First-principles data

The silicon interstitial (Si_i) in wurtzite gallium nitride (space group P6_3mc, No. 186) was studied in DD-RSH-CAM, where its nearest-neighbour Si–N distance, charge state +4 equals 1.71 Å, its nearest-neighbour Si–N distance, charge state +2 equals 1.80 Å and its nearest-neighbour Si–N distance, charge state 0 equals 1.63 Å.
Within HSE06, the silicon interstitial (Si_i) in boron nitride (space group F-43m, No. 216) is found to have a nearest-neighbour Si–N distance, charge state +4 of 1.64 Å.
Silicon incorporated on the nitrogen sublattice (Si_N) in wurtzite indium nitride was studied in HSE06 (remark: this charge state isn't settled), where its nearest-neighbour Si–N distance, charge state +4 equals 1.75 Å and its Si displacement from the ideal lattice site, charge state +4 equals 3.08 Å.
Within r2SCAN, the silicon interstitial (Si_i) in ordered Sc0.125Al0.875N (space group Cm, No. 8) (alloy with ordered site occupancies) (remark: this charge state isn't settled) is found to have a nearest-neighbour Si–N distance, charge state +2 of 1.72 Å, a nearest-neighbour Si–N distance, charge state -1 of 1.74 Å and a nearest-neighbour Si–N distance, charge state -2 of 1.81 Å.
Within HSE06, the silicon interstitial (Si_i) in orthorhombic tantalum(V) nitride is found to have a nearest-neighbour Si–N distance, charge state +4 of 1.70 Å.
Within HSE06, interstitial Si in wurtzite AlN (space group P63mc) (remark: the guest may have taken a host atom's site) is found to have a nearest-neighbour Si–N distance, charge state +4 of 1.68 Å.
Within r2SCAN, Si on B's site in Al7BN8 (space group Cm) (an ordered alloy) (remark: this charge state isn't settled) is found to have a nearest-neighbour Si–N distance, charge state +1 of 1.77 Å, a Si displacement from the ideal lattice site, charge state +1 of 0.04 Å, a nearest-neighbour Si–N distance, charge state -1 of 1.75 Å and a Si displacement from the ideal lattice site, charge state -1 of 0.07 Å.